First-principles data

ordered Zr0.5Ti0.5S2 (No. 59); GGA-PBE; hole mass (harmonic mean over directions) 0.362 m_e